Computed values

Calculations on HKPd (space group Cmcm, #63) with DFT (PBEsol) (remark: without LO-TO splitting) yield a highest phonon wavenumber at q = 0 (without LO–TO splitting) of 1481 cm^-1.
With r²SCAN+rVV10, we obtain for Ca3Cu8Ga3 (space group P-1) a density of states within about 0.4 eV of the Fermi energy of 0.394 states/eV per atom.
Calculations on marcasite-type osmium ditelluride with HSEsol yield a calculated band gap of 1.1 eV.
Calculations on Ga substituting for Al in NbMnIrAl (space group F-43m) (25% Ga) with rSCAN (remark: doubtful: the average over energy may be far from the value at the Fermi level itself, and can even change the other way) yield a density of states within about 0.4 eV of the Fermi energy of 0.134 states/eV per atom.
Calculations on SbSc6Se5 (space group C2/m, #12) with DFT (PBEsol) yield a calculated band gap of 0.0 eV.
Calculations on a neutral vacancy on the Te sublattice (site 2 of 2) in Bi3SiTe4Y8 (space group R-3m, #166) (calculated in a cell of 32 atoms) with hybrid DFT (HSE06) yield a density of states within about 0.4 eV of the Fermi energy of 0.337 states/eV per atom.
With LAK, we obtain for neutral N on the Ga site (site 1 of 3) in CGa3N3Si (space group Pm, #6) (calculated in a cell of 32 atoms) a calculated maximum bandgap in the neighbourhood of the Fermi energy of 1.010 eV and a calculated highest occupied to lowest unoccupied eigenvalue gap of 1.010 eV.
With DFT (LDA), we obtain for an As-on-Sn substitution in Sn3Ti5 (space group P63/mcm, #193) (1-in-12 replacement) a density of states within about 0.4 eV of the Fermi energy of 0.941 states/eV per atom.
Calculations on a (100) slab of CdMgS2 (space group P-4m2, #115) (thickness t = 18.3 Å) with r²SCAN+D4 yield a valence band maximum below the vacuum level of 6.3 eV.
Measurements on In2S3 (γ, P-3m1) find a refractive index of 3.06 (300 K, As-doped). Calculations on In2S3 (space group Cc) with TPSS yield a strong-absorption edge at α = 10 × 10⁴ cm⁻¹ of 2.885 eV, a reflectance at 589 nm of 22.34 %, a 589 nm refractive index of 2.787, a k (589 nm) of 0.118, a 193 nm refractive index of 1.909 and a k (193 nm) of 1.795.
Calculations on a Si-on-P substitution (site 2 of 2) in CsH3O6P2 (space group P-1, #2) (1-in-4 replacement) with DFT (PBEsol) yield a total magnetic moment per cell of 1 μB and a largest on-site spin moment of 0.096 μB.
Calculations on La2Pt2Ge3 (space group P21/m) with r²SCAN-L yield a density of states within about 0.4 eV of the Fermi energy of 0.418 states/eV per atom.